Simulation summary

At the DFT-LDA level, VSnSe$_4$ (P$\bar{3}$m1) (remark: doubtful: it includes the strain energy of another functional's geometry) shows a formation energy from the elements of -0.42 eV/atom.

According to PBE+D3(BJ), Ti$_4$SSe$_5$Te$_2$ (Pm) has a formation energy from the elements of -0.93 eV/atom.

According to GGA-PBE, InAlO$_3$ (Pm$\bar{3}$m) has a formation energy from the elements of -1.80 eV/atom.

According to GGA-PBE, TaWC$_2$ (P$\bar{3}$m1) has a formation energy from the elements of -0.10 eV/atom.